Computed values

Compound; Symmetry; Functional; Result
Ti4Ni3Pt2; C2/m; DFT-r2SCAN; largest spin moment within a sphere 0.53 μB
TiFeNiSn; #216; DFT-r2SCAN; largest spin moment within a sphere 2.07 μB
AgPbF₄; #140; DFT-r2SCAN; "largest spin moment within a sphere 0.56 μB; best other order less best altermagnet -5.2 meV per magnetic atom"
MnRh₅Pd₂; #139; DFT-r2SCAN; largest spin moment within a sphere 3.63 μB
NiRu; #59; DFT-r2SCAN; largest spin moment within a sphere 0.34 μB
Fe₂IrCl₈; #8; r²SCAN+U+rVV10; largest spin moment within a sphere 3.82 μB
infinite-layer SrCuO₂; -; DFT-r2SCAN; largest spin moment within a sphere 0.46 μB
NiPd₁₂Al₃; #123; DFT-r2SCAN; largest spin moment within a sphere 0.94 μB
KCeAgTe₄; #59; r²SCAN+rVV10; largest spin moment within a sphere 0.98 μB
TiCuAu₄; #47; DFT-r2SCAN; largest spin moment within a sphere 0.67 μB
Ba₂YMnS₅; #36; r²SCAN+rVV10; "largest spin moment within a sphere 3.46 μB; best other order less best altermagnet -14 meV per magnetic atom"
CuMgSi₂O₆; #15; r²SCAN+U; largest spin moment within a sphere 0.76 μB